DFT results

| Crystal | Symmetry | Functional | Remark | Enthalpy of formation [eV atom⁻¹] |
|---|---|---|---|---|
| Co2NiSi6 | Cmmm | r2SCAN | doubtful: it includes the strain energy of another functional's geometry | -0.42 |